{"formula": "(21-30) AlB2-type thorium disilicide surface", "xc": "r2SCAN+rVV10", "work function [eV]": 3.95}